Calculated properties

## low quartz (silicon(IV) oxide), fluorine–fluorine defect pair (F_O–F_O), in its lowest form at each charge
r²SCAN results
remark: the pair may not be bound; not checked against measurements
lowest principal elastic dipole moment at charge +2 and E_F = E_v (positive sign: defect expands the lattice): -7.1 eV
intermediate principal value of the elastic dipole tensor (positive = expansive) for charge state +2, Fermi level at the VBM: -2.9 eV
largest principal value of the elastic dipole tensor in charge state +2 with the Fermi level at the VBM (positive for lattice expansion): 2.6 eV

## InGaZnO4 [P2/m], vacancy of In, with its cations ordered, in its lowest form at each charge
HSE results
remark: the supercell may bias an open shell's anisotropy; not checked against measurements
lowest principal elastic dipole moment at charge -2 and E_F = E_v (positive sign: defect expands the lattice): -0.4 eV
intermediate principal value of the elastic dipole tensor (positive = expansive) for charge state -2, Fermi level at the VBM: 3.1 eV
largest principal value of the elastic dipole tensor in charge state -2 with the Fermi level at the VBM (positive for lattice expansion): 4.5 eV